With DFT-r2SCAN, we obtain for the (10-11) surface of Li2MoO4 (dilithium molybdate) (R-3) (top layer O, then Li, Mo, O, Li (out of LiO) and 2 O, from the bulk band edges) an electron affinity of 3.5 eV.
Calculations on the (-1 1 1) surface of C11H11NO5Zn (P-1) (top layer 3 H, then OH3, from the bulk band edges) with r²SCAN+rVV10 yield an electron affinity of 2.9 eV.
With DFT-HSE06, we obtain for the (0001) surface of MoSeS (P-6m2) (ending in Se over Mo, from the bulk band edges) an electron affinity of 4.5 eV.
Calculations on the (0 0 1) surface of CaNb2O6 (calcium metaniobate) (C2/m) (top layer O, then Nb, O and O, from the bulk band edges) with DFT-r2SCAN yield an electron affinity of 2.6 eV.
With DFT-HSE06, we obtain for the (110) surface of Mg3MoN4 (Pmn21) (ending in Mg over N and Mg, from the bulk band edges) an electron affinity of 1.1 eV.
With DFT-r2SCAN, we obtain for the (1 0 0) surface of ZnP2 (zinc diphosphide) (Pna2_1) (top layer Zn, then P, from the bulk band edges) an electron affinity of 3.5 eV.
Calculations on the (1 -1 0) surface of C20H28N4NiO14 (P-1) (top layer H, then H2N (out of CH4ON), 2 C (out of C4H), C2H (out of C4H), CH2O (out of CH4ON), HO and N, from the bulk band edges) with r²SCAN+rVV10 yield an electron affinity of 2.0 eV.
Calculations on the (1 1 0) surface of alpha-selenium(IV) oxide (top layer a half layer of O, then Se, from the bulk band edges) with r²SCAN+rVV10 yield an electron affinity of 3.7 eV.
Calculations on the (001) surface of scheelite-type ScVO4 (I41/a) (ending in 2 O over ScV, from the bulk band edges) with DFT-HSE06 yield an electron affinity of 4.8 eV.
With DFT-r2SCAN, we obtain for the (1 0 0) surface of SrV2O6 (strontium metavanadate) (C2/c) (top layer a half layer of O, then O, V, a half layer of O and Sr, from the bulk band edges) an electron affinity of 5.2 eV.
With r²SCAN+rVV10, we obtain for the (001) surface of SrSc2Se4 (Pnma) (ending in Se over Sr, from the bulk band edges) an electron affinity of 4.2 eV.
With DFT-HSE06, we obtain for the (1 0 0) surface of ordered Ge0.25Si0.75 (P-4m2) (top layer 2 Si, then GeSi, from the bulk band edges) an electron affinity of 4.5 eV.
Calculations on the (0 1 0) surface of Sc(NH3)Br3 (P-1) (top layer Br, then Br and H, from the bulk band edges) with r²SCAN+rVV10 yield an electron affinity of 4.1 eV.
Calculations on the (0 0 1) surface of cesium mercury chloride Cs3HgCl5 (Pnma) (top layer Cl, then Cs, from the bulk band edges) with DFT-HSE06 yield an electron affinity of 2.8 eV.
With DFT-HSE06, we obtain for the (0 0 1) surface of BaVO3Cl (Pnma) (top layer O, then BaO2, from the bulk band edges) an electron affinity of 4.2 eV.
With DFT-r2SCAN, we obtain for the (0 0 1) surface of SrIn2O4 (strontium indate) (Pnma) (top layer O, then O and Sr, from the bulk band edges) an electron affinity of 3.4 eV.
Calculations on the (110) surface of Sr2SnO4 (P42/ncm) (ending in O over Sr, from the bulk band edges) with DFT-r2SCAN yield an electron affinity of 1.4 eV.
With DFT-HSE06, we obtain for the (20-1) surface of Bi3In5S12 (C2/m) (ending in half a plane of In over 2 S, from the bulk band edges) an electron affinity of 5.0 eV.
With DFT-r2SCAN, we obtain for the (10-10) surface of La3AgGeS7 (P6_3) (top layer S, then S and La, from the bulk band edges) an electron affinity of 3.6 eV.
Calculations on the (11-20) surface of bismuth iridium oxide Bi6IrO12 (R-3) (top layer Bi, then O and BiO, from the bulk band edges) with DFT-HSE06 yield an electron affinity of 3.7 eV.
With DFT-HSE06, we obtain for the (11-20) surface of ZnS (zinc sulphide) (P3m1) (top layer ZnS, then ZnS, from the bulk band edges) an electron affinity of 3.4 eV. Experimentally, ZnS (cubic, F-43m) has an electron affinity of 3.9 eV (298 K).
With r²SCAN+rVV10, we obtain for the (1 1 0) surface of borcarite Ca4Mg[B4O6(OH)6](CO3)2 (top layer O, then H, from the bulk band edges) an electron affinity of 0.7 eV.
With DFT-r2SCAN, we obtain for the (1 0 -1) surface of gallium ruthenium oxide GaRuO4 (P2_1/c) (top layer 2 O, then GaRu, from the bulk band edges) an electron affinity of 6.9 eV.
With DFT-HSE06, we obtain for the (1 1 -1) surface of magnesium platinum gold oxide MgPtAu2O4 (P2/m) (top layer 2 O, then MgPtAu2, from the bulk band edges) an electron affinity of 4.7 eV.
With DFT-HSE06, we obtain for the (0 0 1) surface of Ca(N3)2 (calcium azide) (Fddd) (top layer a half layer of N, then Ca, from the bulk band edges) an electron affinity of 3.4 eV.
Calculations on the (10-11) surface of La2MgRuO6 (R-3) (ending in O over LaO, O and Ru, from the bulk band edges) with DFT-HSE06 yield an electron affinity of 2.1 eV.
Calculations on the (0 1 0) surface of M-yttrium tantalate (C2/c) (top layer 2 O, then Y, from the bulk band edges) with DFT-HSE06 yield an electron affinity of 2.9 eV.
Calculations on the (1 1 0) surface of Cu2HgSiTeS3 (Cm) (top layer a half layer of Hg, then Te, from the bulk band edges) with DFT-r2SCAN yield an electron affinity of 4.1 eV.
With DFT-HSE06, we obtain for the (110) surface of Ca3Sn2O7 (Cmc21) (ending in O (out of CaO) over Ca (out of CaO) and SnO2, from the bulk band edges) an electron affinity of 2.6 eV.
Calculations on the (01-12) surface of BiCr3(BO3)4 (R32) (top layer O, then BiBO (out of BiCrB2O2) and O, from the bulk band edges) with DFT-HSE06 yield an electron affinity of 1.9 eV.
With DFT-HSE06, we obtain for the (10-10) surface of cesium nickel iodide CsNiI3 (P6_3/mmc) (top layer Cs, then I, from the bulk band edges) an electron affinity of 2.9 eV.
Calculations on the (0 0 1) surface of calcium copper oxide Ca5Cu6O12 (P2/c) (top layer Cu, then O and Ca, from the bulk band edges) with DFT-r2SCAN yield an electron affinity of 3.8 eV.